Ag2PbTe4Zn (space group I-42m) (external pressure of 4 GPa) was studied in r2SCAN, where its a-axis lattice constant equals 6.206 Å, its cell length c equals 12.68 Å, its D_calc equals 6.794 g/cc, its mean nearest-neighbour distance equals 2.650 Å, its minimum distance from Ag to its nearest neighbors equals 2.691 Å and its maximum first-shell Ag–neighbour separation r_max equals 2.691 Å.